| formula | symmetry | method | result |
|---|---|---|---|
| ZrNbSb | Pnma | r2SCAN meta-GGA | bulk modulus 143 GPa |
| HfMoO₄ | C2/m, monoclinic | HSE06 hybrid DFT | calculated band gap 1.3 eV |